With r2SCAN+rVV10, we obtain for the (11-23) surface of Mo3Ta2Si (P63/mmc, No. 194) a surface formation energy of 3.21 J m-2. Calculations on the (102) surface of ZrTe2S (P21/m) with rev-vdW-DF2 (remark: perhaps lowered by a distortion) yield a surface formation energy of 0.27 J m-2. Calculations on the (101) surface of BiLu12Sb3O28 (C2/m, No. 12) with r2SCAN meta-GGA yield a surface formation energy of 1.03 J m-2. Calculations on the (100) surface of Sn2Ni6Gd3 (Im-3m, No. 229) with r2SCAN meta-GGA yield a surface formation energy of 1.39 J m-2. Calculations on the (20-1) surface of hollandite-type Ti3AlKO8 (Cm, No. 8) with r2SCAN meta-GGA (remark: may be polar) yield a surface formation energy of 1.30 J m-2. Calculations on the (10-13) surface of HfNi2Sb (P63/mmc, No. 194) (no spin) with r2SCAN meta-GGA yield a surface formation energy of 1.67 J m-2. With r2SCAN meta-GGA, we obtain for the (10-10) surface of La5Ge3 (P63/mcm) a surface formation energy of 0.90 J m-2. With r2SCAN meta-GGA, we obtain for the (210) surface of B2 AlIr a surface formation energy of 2.39 J m-2. Calculations on the (110) surface of Pd2LaLi (Pmmn, No. 59) with r2SCAN meta-GGA yield a surface formation energy of 0.93 J m-2. Calculations on the (110) surface of pyrochlore Zr2Lu2O7 (Fd-3m, No. 227) with r2SCAN meta-GGA yield a surface formation energy of 1.32 J m-2. Calculations on the (10-10) surface of PtLi (P-6m2, No. 187) with r2SCAN meta-GGA yield a surface formation energy of 1.39 J m-2. Calculations on the (100) surface of Al9Ni2Mg3 (Immm, No. 71) (no spin) with r2SCAN+rVV10 yield a surface formation energy of 1.11 J m-2.